When MgVO₂ [C2/m] (+2% [100] uniaxial strain) is calculated with mBJ, the highest spin magnetic moment among all atomic sites is 2.616 μB.

We ran LDA on VInSbF6 [P3] (-1% biaxial strain in the (0001) plane) and found that its highest spin magnetic moment among all atomic sites is 2.966 μB.